First-principles data

At the DD-r2SCAN level, the (As(N) + B(Ga)) complex in wurtzite GaN [P63mc, hexagonal] (spin magnetic moments of 0 and 1 μB in charge states +2 and +1, respectively) (remark: such values missed their lab check) shows an E_rel (q = +2, from the q = +1 geometry) of 0.70 eV and an E_rel (q = +1, from the q = +2 geometry) of 2.07 eV.